DFT results

## F on O's site in amorphous InGaZnO4 (cooled at 270 K/ps), at an O site originally bonded to Ga at 1.83 Å, Zn at 2.02 Å, In at 2.14 Å, In at 2.21 Å
HISS results
remark: a learned potential made the glass; not checked against measurements; one site in one model; includes a lasting rearrangement of the glass
(−1/+1) level's depth below the conduction band minimum: -0.45 eV